Computed values

Crystal; System; Functional; Remark; Bader charge of that N [e]
N-for-O substitution in amorphous In-Zn oxide with 2 In to every 1 Zn; charge 0, with N bonded to Zn at 2.03 Å, In at 2.19 Å, In at 2.22 Å, In at 2.32 Å; r2SCAN; a learned potential made the glass; -1.24
N on O's site in amorphous In-Ga-Zn oxide (In:Ga:Zn = 2:2:1); charge 0, with N bonded to Ga at 1.91 Å, Zn at 1.98 Å, In at 2.14 Å; r2SCAN; a learned potential made the glass; -1.14
single N-for-O substitution in an amorphous oxide with cation composition In:Ga:Zn = 4:1:1; charge 0, with N bonded to In at 2.12 Å, In at 2.14 Å, In at 2.18 Å, In at 2.27 Å; r2SCAN; a learned potential made the glass; -1.23
N on O's site in amorphous In-Ga-Zn oxide (In:Ga:Zn = 3:1:1); charge 0, with N bonded to Ga at 1.91 Å, Zn at 2.01 Å, In at 2.27 Å; r2SCAN; a learned potential made the glass; -1.18
single N-for-O substitution in an amorphous oxide with cation composition In:Ga:Zn = 1:3:2; charge state q = 0, N with Ga neighbors at 1.92 Å, 1.97 Å and 2.11 Å; r2SCAN; a learned potential made the glass; -1.24
single N-for-O substitution in an amorphous oxide with cation composition In:Ga:Zn = 1:1:4; charge 0, with N bonded to Zn at 1.94 Å, Zn at 1.97 Å, Zn at 1.99 Å, Zn at 2.02 Å; r2SCAN; a learned potential made the glass; -1.24
N on O's site in amorphous In-Ga-Zn oxide (In:Ga:Zn = 1:2:1); charge 0, with N bonded to Ga at 1.88 Å, Ga at 1.90 Å, In at 2.10 Å; r2SCAN; a learned potential made the glass; -1.16
N on O's site in amorphous In-Ga-Zn oxide (In:Ga:Zn = 5:1:3); charge 0, with N bonded to Zn at 2.03 Å, In at 2.13 Å, In at 2.17 Å, In at 2.44 Å; r2SCAN; a learned potential made the glass; -1.21
N occupying the oxygen site in a-InGaZnO₄ cooled from the melt at 3 K/ps; charge state q = 0, N with Ga neighbors at 1.93 Å, 1.95 Å and 2.00 Å; r2SCAN; a learned potential made the glass; -1.18
single N-for-O substitution in an amorphous oxide with cation composition In:Ga:Zn = 3:2:1; charge 0, with N bonded to Ga at 1.92 Å, Zn at 2.03 Å, In at 2.13 Å; r2SCAN; a learned potential made the glass; -1.15
N-for-O substitution in amorphous In-Zn oxide with 5 In to every 1 Zn; charge state q = 0, N with In neighbors at 2.07 Å, 2.09 Å and 2.15 Å; r2SCAN; a learned potential made the glass; -1.12
N-for-O substitution in amorphous Ga-Zn oxide with 1 Ga to every 1 Zn; charge 0, with N bonded to Ga at 1.94 Å, Zn at 1.95 Å, Zn at 1.99 Å, Zn at 2.08 Å; r2SCAN; a learned potential made the glass; -1.23
single N-for-O substitution in an amorphous oxide with cation composition In:Ga:Zn = 2:3:1; charge state 0, bonded neighbors of N: Ga (1.90 Å), Ga (1.97 Å), In (2.17 Å); r2SCAN; a learned potential made the glass; -1.16
N-for-O substitution in amorphous Ga-Zn oxide with 1 Ga to every 5 Zn; charge 0, with N bonded to Zn at 1.92 Å, Zn at 1.93 Å, Zn at 1.94 Å, Zn at 2.01 Å; r2SCAN; a learned potential made the glass; -1.24
N on O's site in amorphous In-Zn oxide (In:Zn = 1:1); charge 0, with N bonded to Zn at 1.92 Å, In at 2.08 Å, In at 2.14 Å; r2SCAN; a learned potential made the glass; -1.12
N on O's site in amorphous In-Ga oxide (In:Ga = 1:2); charge 0, with N bonded to Ga at 1.88 Å, In at 2.15 Å, In at 2.21 Å; r2SCAN; a learned potential made the glass; -1.12